Computed values

compound	space group	case	functional	remark	result
α-Al2O3	R-3c	Y on Al's site	DD-RSH-CAM	the host's gap may be too wide; the carriers may be the host's own	trap level Et − Ev (0/+1) 1.69 eV; donor ionization energy (0/+1) 8.29 eV; trap level Et − Ev (-2/0) 9.50 eV; trap depth Ec − Et (-2/0) 0.48 eV
OH-terminated amorphous SiO₂ (4.1 OH nm⁻²)	-	reaction [C2F3O2]* + Ru(tmm)(CO)3 → [C2F3O2]Ru(tmm)(CO)2* + CO (Ru(tmm)(CO)3 = tricarbonyl(trimethylenemethane)ruthenium) at a full inhibitor layer of CF3COOH (bound by CF3COOH + OH* → C2O2F3* + H2O; 3.4 per nm²), 10 Pa gas pressure, 1.45 nm² cell	transition-state theory on optB88-vdW//r2SCAN+rVV10	not checked against measurements; one patch of a glass that a learned potential made; the slab has a lower form; with estimated vibrations	Arrhenius activation energy of the gaseous product's desorption step, 250 °C 0.44 eV; 250 °C desorption rate constant of the gaseous product, as log10(k/s⁻¹) 10.9
(111) NiSi₂ surface	-	CaF2-type, unreconstructed terrace, full Si-Ni-Si trilayer termination	r2SCAN+rVV10 on rescaled PBEsol geometries	not checked against measurements	work function Φ 4.68 eV
non-crystalline In–Ga–Zn oxide with [In]:[Ga]:[Zn] = 5:1:3	-	In atom (neighbours O at 2.11, 2.14, 2.19, 2.19, 2.23 and 2.35 Å; nearest metal Ga at 3.03 Å), quenched structure 1, no defects	r2SCAN ΔSCF	not checked against measurements; a learned potential made the glass	EB(In 3d) − ⟨EB(In 3d, defect-free film)⟩ -0.08 eV
wurtzite GaN alloyed with Mg and Ge at 8.33% and 8.33% of the cation sites, respectively	-	stress-free, Ga₄₀Mg₄Ge₄N₄₈ SQS supercell, one configuration	DFT (LDA)	not checked against measurements	longitudinal bulk acoustic wave velocity along the c axis, open circuit 8.03 km/s
gaseous Zn(nBu)⁺	-	singlet, cation of: butylzinc	ωB97X-D3(BJ)	-	net Hirshfeld charge on the Zn atom 0.73 e; Hirshfeld charge on the butyl ligand 0.27 e
Ge_S point defect in suspended monolayer 1T-SnS₂	-	-	r2SCAN+rVV10 + spin-orbit coupling	such values missed their lab check	trap level Et − Ev (-2/-1) 2.33 eV; trap depth Ec − Et (-2/-1) -0.38 eV; (-1/-2) transition level referenced to vacuum -4.78 eV
gas-phase reaction SiH3OCH(CH3)2 → SiHOCH(CH3)2 + H2	-	-	rev-vdW-DF2//PBE0-D3(BJ)	the same calculation in ωB97M-V missed its lab check on main-group barriers	activation enthalpy at 298 K (one step) 229.5 kJ/mol
gas-phase reaction In(nPr)Cl2 → InCl2 + nPr	-	-	PBE0-D3(BJ)	-	In-C bond length to the leaving ligand in the reactant 2.147 angstrom; total bond order to the leaving ligand (Wiberg-Mayer analysis) 0.85; relaxed force constant of the breaking bond 187 N/m; Bader fragment charge of the leaving ligand before dissociation -0.22 e; electronic dissociation energy to frozen fragments 279 kJ/mol
gaseous AlMe(OH2)	-	name: aqua(methyl)aluminium	r2SCAN-D4//ωB97X-D3(BJ)	not checked against measurements	VIE 6.64 eV; adiabatic ionization energy 6.30 eV
Gd(Hf) substitutional point defect at the 180° domain wall with (110) wall plane in FE orthorhombic Pca2_1 Hf₀.₅Zr₀.₅O₂	-	with the tetragonal pattern reversed and the polar layers in register, cations ordered in planes that alternate along c, charge -1, defect at (0.5, 0.5, 0) of the non-polar parent's cell, one defect per 74 Å² of wall, wall moving with oxygen crossing the cation plane	LDA on r2SCAN+rVV10 geometries	not checked against measurements; depends on the cell's width	ΔE‡ for motion of the undefected domain wall, same area of wall 0.257 eV
one N atom replacing one O atom in a-InGaZnO₄ at a reduced density of 5.24 g/cm³	-	site: O, original bonds: O–Ga 1.82 Å, O–Ga 1.89 Å, O–Zn 2.03 Å	HISS	a learned potential made the glass; not checked against measurements, and a related check on crystals missed; a single hole may be bound too weakly; one site in one model	donor ionization energy (0/+1) 2.13 eV; trap depth Ec − Et (-1/0) 0.91 eV; trap level Et − Ev (0/+1) 1.09 eV; acceptor ionization energy (-1/0) 2.32 eV
aqueous-phase HOCl oxidation of the Si(SiH₃)F₂-SiH₃ cluster model of Si at its Si-Si bond	-	explicit solvation by 3 extra waters, 1 molar etchant, oxidation in more than one elementary step	DLPNO-CCSD(T)/CBS//B3LYP-D4 plus ωB97M-V/SMD solvation	this method missed its lab check; the change with temperature is unreliable	base-10 logarithm of the per-bond Eyring rate in s⁻¹ at 80 °C and an etchant concentration of 1 mol L⁻¹ 1.2
substitutional Mo at a top-layer Si site of the Si-terminated tetragonal MoSi₂(112) surface	-	-	rev-vdW-DF2	this method missed its lab check on pure metals	E_sub (Mo replacing Si, solid Mo and Si as references) 2.09 eV; segregation energy ΔE_seg referenced to a like site 4.4 Å beneath the surface (negative values favour this site) -0.15 eV
amorphous TiO2 with 4.1 OH per nm²	-	tricarbonyl(trimethylenemethane)ruthenium adsorbed on a full inhibitor layer of butylphosphonic acid (bound by BuPO3H2 + OH* → PC4H10O3* + H2O; 3.4 per nm²), less one molecule per cell,, 1.46 nm² cell, gas at 10 Pa	transition-state theory on optB88-vdW//r2SCAN+rVV10	not checked against measurements; a better pose may have been missed; one patch of a glass that a learned potential made; the reference layer relaxed to a lower form; with estimated vibrations	log10 of the equilibrium site occupancy (fraction of sites) by the intact molecule at 250 °C, neglecting reactions -7.7
CH₃CH(ads) → CH₂CH(ads) + H(ads) on the Co(0001) surface	-	-	r2SCAN+rVV10//rev-vdW-DF2	the same calculation in rev-vdW-DF2 missed its lab check	energy barrier for the surface reaction from the adsorbed initial state 0.37 eV
bare wurtzite ZnO(10-10)	-	ordered monolayer of the thiol C10H5F17S (R-SH → RS* + H*, R = 1H,1H,2H,2H-perfluorodecyl, H* on a surface anion), 2.98 molecules/nm², 1 per cell	optB88-vdW on rev-vdW-DF2 geometries	this kind of calculation missed its lab check; such changes were mostly too negative	coating-induced vacuum level shift without band bending 0.35 eV
perovskite-type SrTiO₃ in which zinc replaces 1 of the titanium atoms and lanthanum replaces 2 of the strontium atoms in 8 formula units	-	lowest-energy configuration found, zero stress, space group P1	r2SCAN+rVV10	not checked against measurements	average Sr bond length 2.729 angstrom; shortest Sr–X bond (X = any bonded atom) 2.513 angstrom; effective coordination number (ECoN) of Sr 10.7; Δr_max(Sr) from the ideal site 0.10 angstrom; average La bond length 2.643 angstrom; shortest La–X bond (X = any bonded atom) 2.449 angstrom
Ru(CH₃)Cl₃* + H* → RuCl₃* + CH₄* on Al-terminated RuAl(100)	-	-	optB88-vdW//rev-vdW-DF2	this method puts whole depositions too far uphill; a bond is so stretched that an adsorbate may be little more than its pieces	reaction energy with each species adsorbed separately 0.23 eV
the reaction Ru(cyclo[CCHCHCHCHCH])(chd)* → Ru(chd)* + cyclo[CCHCHCHCHCH]* on Ru(10-15)	-	chd: 1,3-cyclohexadiene	harmonic transition-state theory on r2SCAN+rVV10//rev-vdW-DF2	the same calculation in rev-vdW-DF2 missed its lab check on barriers	log10 of the rate constant of the forward reaction in s⁻¹ at 200 °C -4.1; log10 of the rate constant of the forward reaction in s⁻¹ at 300 °C -1.2; log10 of the rate constant of the forward reaction in s⁻¹ at 400 °C 0.9; common logarithm of the rate constant of the back reaction in s⁻¹ per site, at 300 °C and unit coverages -4.6
clean Si(001)-2×1	-	band of the umbrella of CH3 bonded to Si (one mode per cell) at the reacting site after the step SiH3CH3(g) → SiH2CH3* + H* (at the two atoms of one dimer (bare Si and bare Ge)), 2.4 nm² cell	DFT-PBEsol	not checked against measurements; the product may have lower forms	IIR per cell (E ⊥ surface) 0.5 km/mol
non-crystalline In–Ga–Zn oxide with [In]:[Ga]:[Zn] = 1:1:2	-	In atom (neighbours O at 2.07, 2.12, 2.12, 2.18 and 2.18 Å; nearest metal Zn at 2.91 Å; 4.66 Å from the defect) at an O vacancy holding one H (charge 0; as H on metal; the missing O was bonded to 1 Ga and 3 Zn; nearest metals Zn at 1.8 Å, Ga at 1.8 Å, Zn at 2.9 Å, Zn at 3.4 Å and Zn at 3.4 Å)	HSE06 on r2SCAN geometries	a learned potential made the glass; this form is never the stable one in HSE06	s-channel spin population in the atom's projector augmented-wave sphere 0.002 electrons; p spin population ρp inside the atom's PAW sphere 0.001 electrons; d spin density integrated over the atom's PAW sphere 0.001 electrons
Co/Si-terminated CoSi₂(110) with one Si atom in the outermost plane replaced by I	-	structural relaxation displaces iodine from the site	BEEF-vdW on rescaled rev-vdW-DF2 geometries	the same calculation in rev-vdW-DF2 missed its lab check on pure metals	substitutional formation energy E_f (μ_I from gaseous HI minus 1/2 H₂, μ_Si from bulk solid Si) -0.40 eV; segregation energy ΔE_seg referenced to a like site 3.8 Å beneath the surface (negative values favour this site) -4.07 eV
H at an interstitial site in amorphous In-Ga-Zn oxide (In:Ga:Zn = 4:1:1 at. ratio)	-	Fermi level at the conduction band edge, relative to ½H₂	DD-PBE0	a learned potential made the glass; not checked against measurements	formation energy standard deviation among defect sites, charge +1 0.18 eV; standard deviation of the formation energy over sites in charge state -1 (only hydride configurations counted for charge -1) 0.29 eV